First-principles data

Within r2SCAN+rVV10, MgCd2Zn3O6 (R3) is found to have a mixing energy relative to MgZnO2 and CdZnO2 in the P3m1 structure of -4.460 meV atom⁻¹.